DFT results

We ran r²SCAN ΔSCF on r²SCAN+rVV10 geometries on a surface Si atom (bonded to 3 Si; level with the surface's top heavy atom; one of 4 alike) of bare Si(100), with buckled dimers (p(2×2)) and found that its Si 2p3/2 photoelectron peak position on a vacuum-referenced binding-energy scale calibrated with one experimental line is 103.74 eV, its Si 2p3/2 CLS relative to the substrate component is -0.51 eV, its initial-state term of ΔE_B(Si 2p3/2) relative to the substrate line is -0.41 eV and its final-state contribution to the Si 2p3/2 core-level shift relative to the substrate peak is -0.10 eV.

We ran HSE06 ΔSCF on r²SCAN+rVV10 geometries on a surface Si atom (bonded to 4 O; 2.1 Å below the surface's top heavy atom; one of 2 alike) of amorphous SiO2 with 4.1 Si-CH3 per nm² (remark: its lab check passed, but had no case like this; one small patch, and a learned potential made the glass) and found that its Si 2p3/2 photoelectron peak position on a vacuum-referenced binding-energy scale calibrated with one experimental line is 108.11 eV and its Si 2p3/2 CLS relative to the substrate component is 0.01 eV.